Calculated properties

Crystal  Space group  Case  Theory  Remark  Result  experimental value
(212)-oriented Re3W surface  #131  -  r²SCAN  -  work function Φ 4.7 eV  -
NiBa2Ge2P5  #12  -  the learned potential PET-OMATPES, at its own relaxed structure and not DFT's  -  V0 (MLIP-relaxed structure) 23.64 Å³ per atom; MLIP formation energy (MLIP-relaxed structures) -0.605 eV/atom; ΔE_MLIP vs. competing phases (all phases MLIP-relaxed) 140 meV atom⁻¹  -
HfNbMn3Fe  P63mc  -  r²SCAN  -  net magnetization 0.0 Bohr magnetons per atom  -
Sc2Zr2Ta7C9  P-1  -  r²SCAN  -  density 10.75 g/cm3; ΔE vs. competing phases 27 meV atom⁻¹; E_coh 7.98 eV/atom; Fermi-level density of states 0.32 per eV per atom  -
antifluorite K2O  #225  -  HSE06  -  theoretical smallest valence-to-conduction band separation at the same k-point 3.66 eV  -
V2SiO4  Fd-3m  (111) surface  r2SCAN+U  -  surface formation energy 2.1 J/m^2  -
ZnNi2MoP3  #11  -  r2SCAN+rVV10  -  density 6.50 g/cm3; ΔE vs. competing phases 75 meV atom⁻¹; E_coh 4.47 eV/atom; Fermi-level density of states 0.33 per eV per atom  -
ReHfBa2N5  #63  -  r²SCAN  -  density 7.28 g/cm3; ΔE vs. competing phases -14 meV atom⁻¹; E_coh 5.78 eV/atom  -
Mo3AlO6  #12  -  r²SCAN  -  average volume per atom 11 Å³ per atom  -
ZnSnP2  P-4m2  -  r²SCAN  -  density 4.52 g/cm3; E_coh 3.15 eV/atom  ZnSnP2 (chalcopyrite, I-42d): density = 4.52 g/cm³ (298 K, X-ray)
Ti6V9Al  Pm-3m  -  r²SCAN  -  net magnetization 0.0 Bohr magnetons per atom  -
LaF2  I4/mmm  -  r²SCAN  -  average volume per atom 17 Å³ per atom  -
CaGeO4  #1  -  r²SCAN  -  average volume per atom 14 Å³ per atom  -
AgHg6InSi4O4F24  C2  -  r²SCAN  -  enthalpy of formation -2.4 eV/atom  -
pyrite-type PtP2  -  -  r2SCAN+rVV10  -  net magnetization 0.0 Bohr magnetons per atom  -
AgMo6C  #107  -  r²SCAN  the magnetic order is undecided  net magnetization 0.0 Bohr magnetons per atom  -